Simulation summary

Si etch reaction in which OH⁻(aq) accompanied by N(CH3)4⁺(aq) cleaves the Si-Si bond of the model cluster SiH2F-SiH3, 3 further explicit waters, etchant at 1 mol/L, its parts already together, associative path
functional: ωB97M-V/SMD//B3LYP-D4
remark: this method missed its lab check; no saddle was found, so a constrained structure stands in for it
electronic energy of TS1 (Si–O bond formation) relative to the isolated reactants: -23.8 kJ mol⁻¹

Ge–N bond cleavage in GeF3-NHGe(OH)3 (a cluster model of the oxidized germanium nitride surface) by F⁻ in aqueous solution, 3 further explicit waters, etchant at 1 mol/L, associative path
functional: ωB97M-V/SMD//B3LYP-D4
remark: this method missed its lab check
electronic energy of TS1 (Ge–F bond formation) relative to the isolated reactants: -56.7 kJ mol⁻¹
electronic energy ΔE of the first intermediate (an adduct) with the separated reactants as zero: -141.0 kJ mol⁻¹
electronic energy of TS2 (Ge–O bond formation) relative to separated reactants: -118.9 kJ mol⁻¹
electronic energy of the adduct intermediate IM2 with respect to the separated reactants: -143.1 kJ mol⁻¹
ΔEel for separated reactants → TS3 (3 H transferred): -113.6 kJ mol⁻¹
electronic energy of INT3 (adduct) relative to the separated reactants: -193.7 kJ mol⁻¹

the aqueous cleavage of the Ge-O bond of Ge(OH)-OGeOH (a cluster model of GeO) by HF, 3 further explicit waters, etchant at 1 mol/L, associative path
functional: ωB97M-V/SMD//B3LYP-D4
remark: this method missed its lab check; no saddle was found, so a constrained structure stands in for it
TS1 electronic energy relative to infinitely separated reactants (Ge-F bond forming, 2 H transfers): -30.1 kJ mol⁻¹
electronic energy of the fourth transition state relative to the separated reactants (Ge-O forms and Ge-O breaks): -63.9 kJ/mol

aqueous Hf-O scission with the HF/H3O⁺ pair as the etchant (HfF3-OHf(OH)3 cluster for HfO2), 3 further explicit waters, etchant at 1 mol/L, its parts already together, a path on which the metal first binds the new group
functional: ωB97M-V/SMD//B3LYP-D4
remark: this method missed its lab check; includes the metal's uptake of water; the metal may hold too few waters; forms with a further bridge, which can be much lower, were left out
electronic energy of TS1 (Hf–F bond formation) relative to the isolated reactants: -222.1 kJ mol⁻¹
electronic energy of the intermediate (bond intact, new non-water ligand on the metal) relative to separated reactants: -293.8 kJ mol⁻¹
relative electronic energy of TS2 (Hf-O scission, separated reactants as zero): -246.2 kJ mol⁻¹
ΔE_elec of the product complex vs. separated reactants: -270.0 kJ mol⁻¹

aqueous-phase scission of the tungsten–oxygen bond in WO2(OH)-OWO2OH (a molecular model for WO3) by H2O2 (whose oxygen–oxygen bond stays intact), 3 further explicit waters, etchant at 1 mol/L, a path on which the metal first binds the new group
functional: ωB97M-V/SMD//B3LYP-D4
remark: this method missed its lab check; includes the metal's uptake of water; the metal may hold too few waters; forms with a further bridge, which can be much lower, were left out
electronic energy of TS1 (W–O bond formation) relative to the isolated reactants: -97.9 kJ mol⁻¹
relative electronic energy of IM1 with the bond uncleaved and a new non-water group on the metal center (separated reactants as zero): -114.9 kJ mol⁻¹
TS2 electronic energy (H transfer, vs. free reactants): -85.4 kJ mol⁻¹
IM2 electronic energy vs. isolated reactants (non-water ligand added to metal, target bond unbroken): -108.6 kJ mol⁻¹
E_elec of the W–O cleavage/H-transfer transition state TS3 relative to the sum of the isolated reactant energies: -78.2 kJ mol⁻¹

the aqueous oxidation of the In-As bond of In(OH)2(H2O)-AsH2 (a cluster model of InAs) by H2O2, no further explicit waters, etchant at 1 mol/L, multistep oxidation
functional: ωB97M-V/SMD//B3LYP-D4
remark: this method missed its lab check; probably too high, as this functional overestimates saddles with a long O-O bond; includes the metal's uptake of water; the metal may hold too few waters
electronic energy of the first transition state relative to the separated reactants (As-O forms, O-O breaks and H transfer): 95.2 kJ/mol

wet-chemical step in which aqueous HF2⁻ breaks the Si-Br bond on post-halogen-etch silicon (modeled as the cluster Si(SiH3)3-Br), 4 further explicit waters, etchant at 1 mol/L, associative path
functional: ωB97M-V/SMD//B3LYP-D4
remark: this method missed its lab check; no saddle was found, so a constrained structure stands in for it
electronic energy of TS1 (Si–F bond formation) relative to the isolated reactants: -40.3 kJ mol⁻¹
relative electronic energy of TS2 (Si-Br scission, separated reactants as zero): -69.8 kJ mol⁻¹

Al–As oxidation by Br2(aq) in AlAs modeled as the AlCl2(H2O)-AsH2 cluster, 3 further explicit waters, etchant at 1 mol/L, multistep oxidation
functional: ωB97M-V/SMD//B3LYP-D4
remark: this method missed its lab check; no saddle was found, so a constrained structure stands in for it; includes the metal's uptake of water; the metal may hold too few waters
electronic energy of the first transition state relative to the separated reactants (As-Br forms and Br-Br breaks): -46.0 kJ/mol

aqueous W-O scission with HF2⁻ as the etching species (WO2(OH)-OWO2OH cluster for WO3), 1 further explicit water, etchant at 1 mol/L, a path on which the metal first binds the new group
functional: ωB97M-V/SMD//B3LYP-D4
remark: this method missed its lab check; the vibrations don't confirm a saddle; includes the metal's uptake of water; the metal may hold too few waters; with so few waters the separated reactants lie too high, so the etchant seems too reactive; forms with a further bridge, which can be much lower, were left out
ΔEel(separated reactants → TS1, W–F formation + H transfer): -72.7 kJ mol⁻¹

aqueous-phase attack of the OH⁻ ion that cleaves the Si–N bond of SiF3-N(SiH3)2 (a cluster representing silicon nitride), 6 further explicit waters, etchant at 1 mol/L, associative path
functional: ωB97M-V/SMD//B3LYP-D4
remark: this method missed its lab check; no saddle was found, so a constrained structure stands in for it
TS1 electronic energy relative to infinitely separated reactants (Si-O bond forming, 2 H transfers): -14.6 kJ mol⁻¹

aqueous cleavage of the Ge-Ge bond of GeH-Ge at a corner of a ten-atom germanium cage capped with H, as on a (111) face (a cluster model of germanium), by OH⁻, 3 further explicit waters, etchant at 1 mol/L, direct path with no adduct
functional: ωB97M-V/SMD//B3LYP-D4
remark: this method missed its lab check; no saddle was found, so a constrained structure stands in for it
electronic energy of the first transition state relative to the separated reactants (Ge-O forms and Ge-Ge breaks): 23.0 kJ/mol

F⁻-induced Sn–O bond scission in the SnO2 model cluster Sn(OH)F2-OSn(OH)3 in water, 3 further explicit waters, etchant at 1 mol/L, a path on which the metal first binds the new group
functional: ωB97M-V/SMD//B3LYP-D4
remark: this method missed its lab check; the vibrations don't confirm a saddle; includes the metal's uptake of water; the metal may hold too few waters; forms with a further bridge, which can be much lower, were left out
ΔEel(separated reactants → TS1, Sn–F formation + H transfer): -182.1 kJ mol⁻¹